Computed values

Task: estimate the LAK ΔSCF on r2SCAN geometries result for a Zn atom (neighbours O at 1.99, 2.01, 2.08 and 2.08 Å; nearest metal Ga at 2.86 Å; 2.27 Å from the defect) at an O vacancy (charge +2; the missing O was bonded to 1 Ga and 2 Zn; nearest metals Zn at 2.3 Å, Zn at 3.0 Å, Ga at 3.4 Å, Zn at 3.5 Å and Ga at 3.6 Å) in InGaZnO4 with an amorphous structure (remark: not checked against measurements; a learned potential made the glass; includes a lasting rearrangement of the glass; without the cell's charged background, about 0.2 eV higher per unit of positive charge).
Answer: core-level Zn 2p binding-energy shift (relative to its element's mean in the defect-free film) 0.99 eV